- Si(110) surface with H termination, neutral Te atom on Si's site, surface supercell of 1.25 nm²: r2SCAN+rVV10 avg. Te-host bond length (top atomic layer) 2.70 Å, d_mean of the Te–host bonds, Te in the 3rd atomic layer 2.69 Å, mean length of the Te atom's bonds to the host (in the fourth atomic layer) 2.68 Å, average Te–host bond length for Te in the sixth atomic layer 2.68 Å, mean length of the Te atom's bonds to the host (in the top atomic layer, without that site's H) 2.61 Å